Crystal  System  Method  Remark  log10 k_ads→TS (k in s⁻¹) at 400 °C
amorphous InGaZnO4 with 6.9 OH/nm²  reaction O-Ti(NMe2)3* + H2O → O-Ti(NMe2)2(OH)* + HNMe2 (co-reactant's ligand exchange; following O-H* + Ti(NMe2)4 → O-Ti(NMe2)3* + HNMe2; the grafted Ti is bonded to two O of the surface), 1.16 nm² cell  transition-state theory on HSE06-D3(BJ)//r2SCAN+rVV10  r2SCAN+rVV10 missed its lab check on barriers; a higher saddle may lie on the way; one patch of a glass that a learned potential made; the products lie above the transition state  6.4